DFT results

According to DFT (PBEsol), ReFeNi in P3m1, No. 156 (remark: not the ground state) has a formation energy of 0.16 eV per atom.
According to HSE06 hybrid DFT, AgCuVSO3 in P1 has a formation energy of -1.10 eV per atom.
At the DFT (PBEsol) level, MgInAlS4 in I-4, No. 82 shows a formation energy of -1.01 eV per atom.
At the PET-MAD-S 1.6 (machine-learned potential) level, BaYPt2 in Amm2 shows a formation energy of -0.98 eV per atom.
According to r²SCAN+D3(BJ)-ATM, Zn5HgO6 in C2/m, No. 12 has a formation energy of -1.28 eV per atom.
At the r2SCAN meta-GGA level, PdNi2Ga in P4/mmm shows a formation energy of -0.30 eV per atom.
At the r2SCAN meta-GGA level, ScIn2N3 in Cmc2_1, No. 36 shows a formation energy of -0.70 eV per atom.
At the r2SCAN meta-GGA level, Cd7S5Te2 in R3m, No. 160 shows a formation energy of -0.71 eV per atom.